First-principles data

r2SCAN-D4//ωB97X-D3(BJ) predicts that the gas-phase insertion Nb(CH3)3Cl2 + SiF2 → Nb(SiF2CH3)(CH3)2Cl2 (remark: the same calculation in ωB97M-V missed its lab check on transition metals' reaction enthalpies) has a ΔrH(298 K) of -172.2 kJ/mol.
HSE06 at r2SCAN's lattice predicts that the S_N-F_i associate in gallium nitride (charge 0, Cs symmetry, local vibrational mode: the 2nd highest of 7, mostly of atoms other than the defect's F) (remark: may lie within the host's longitudinal optical band) has a harmonic frequency of 780 cm^-1.
ωB97M-V/C-PCM//B3LYP-D4 predicts that the aqueous oxidation of the Si-Ge bond of Si(GeH3)(OH)2-GeH3 (a cluster model of SiGe) by H2SO5 (3 further explicit waters, etchant at 1 mol/L, its parts already together, multistep oxidation) (remark: this method missed its lab check; the change with temperature is unreliable; ωB97M-V's barriers for Ge and SiGe are far above those from measured etch rates) has a lg(k/s⁻¹) per bond from Eyring theory at 80 °C and c(preassociated etchant) = 1 mol/L of -0.5 and a lg(k/s⁻¹) per bond from Eyring theory at 130 °C and c(preassociated etchant) = 1 mol/L of 0.0.
HSE06 ΔSCF on r2SCAN geometries predicts that a Zn atom (neighbours O at 2.02, 2.04, 2.14 and 2.38 Å; H at 1.65 Å; nearest metal Ga at 2.82 Å; 1.65 Å from the defect) at an O vacancy with one H 2.3 Å away (charge -1; as H on metal; the missing O was bonded to 2 In and 1 Ga; the metals nearest to the vacant site are Ga at 1.4 Å, In at 1.8 Å, In at 2.2 Å, Ga at 3.3 Å and Zn at 3.5 Å) in amorphous InGaZnO4 quenched at 3 K/ps (remark: not checked against measurements; a learned potential made the glass; metals trap two of the electrons, and in HSE06 such forms are almost never as stable as charge +1; without the cell's charged background, about 0.2 eV higher per unit of positive charge) has a Zn 2p BE shift vs. mean Zn BE of the defect-free film of -0.04 eV.
r2SCAN ΔSCF on r2SCAN+rVV10 geometries predicts that a C atom (bonded to 3 H and N; one of 2 alike) of intact adsorbed SiMe3(NMe2) on clean (110) surface of In0.5Ga0.5As (θ = 0.69 nm⁻²) (remark: not checked against measurements; the alloy is an ordered stand-in) has a C 1s CLS (reference: C bonded to 3 H and 1 N in gaseous TMSDMA) of -0.61 eV, a C 1s BE shift (initial-state only, vs. C bound to 3 H and N in TMSDMA gas) of 1.24 eV and a C 1s final-state shift relative to C bonded to 3 H and N in gas-phase DMATMS of -1.85 eV.
LAK ΔSCF on r2SCAN geometries gives a Zn atom (neighbours O at 1.92, 1.93, 1.93 and 2.25 Å; nearest metal In at 3.23 Å; 2.86 Å from the defect) at interstitial H (charge +1; as a hydroxyl; nearest metals In at 2.5 Å, In at 2.6 Å, Zn at 2.7 Å, In at 2.8 Å and Zn at 2.9 Å) in amorphous In-Zn oxide (In:Zn = 2:1) (remark: not checked against measurements; a learned potential made the glass; without the cell's charged background, about 0.2 eV higher per unit of positive charge) a Zn 2p BE shift vs. mean Zn BE of the defect-free film of 0.09 eV.
RPBE gives an individual Cu adatom on Al(111) at +1.5% (tensile) in-plane biaxial strain (remark: the same calculation in r2SCAN+rVV10 missed its lab check on metal adatoms) an adatom adsorption energy E_ads (gas-phase atom as zero, negative if bound) of -2.513 eV.
r2SCAN gives N_O in alpha-quartz germanium dioxide (total magnetic moment 1 μB for q = +2 and 2 μB for q = +1, metastable configuration at q = +1) (remark: it has rearranged away from the named sites; the same atoms are lower as another defect; a lower electronic state was found; the carrier changes its orbital on the way; such barriers missed their lab check, and real ones can be far lower) an activation barrier for capture of an electron at charge +2, Marcus model of 0.10 eV, a classical hole capture barrier at charge +1 from the configuration coordinate diagram of 0.00 eV and a Marcus barrier for hole capture in charge state +1 of 0.00 eV.